Simulation summary

BEEF-vdW gives Fe3Al2Si (#123) (remark: doubtful: it relaxed to a cell whose proportions differ from the given one's by over 8%) a volume of 11.4 Å³/atom.
DFT-HSE06 gives ScNbV4 (#216) a volume of 15.7 Å³/atom.
Stillinger-Weber (force field) gives HgCd4SeTe4 (R3m) (-0.75% biaxial strain in the (0001) plane) a volume of 32.3 Å³/atom.
DFT (LDA) predicts that ordered AgGaS0.5Se1.5 (#5) ((001) plane strained biaxially by -0.8%) has a volume of 22.5 Å³/atom.
DFT-r2SCAN predicts that GdRh2In (#139) has a volume of 18.3 Å³/atom.
optB88-vdW predicts that NbMoCN (#187) has a volume of 10.9 Å³/atom.
DFT (LDA) predicts that SrLi2Te2 (#139) has a volume of 25.2 Å³/atom.
HSE06+D3(BJ) predicts that Hf3S3SeTe2 (#157) has a volume of 24.2 Å³/atom.
WC gives RhNiP (#216) a volume of 12.9 Å³/atom.
DFT-HSE06 gives HfTi5C3N3 (#99) a volume of 10.1 Å³/atom.
MS-PBEl predicts that LaPdAs (#109) has a volume of 22.5 Å³/atom.
PET-MAD-S 1.6 (machine-learned potential) predicts that LaTeF (#12) has a volume of 28.6 Å³/atom.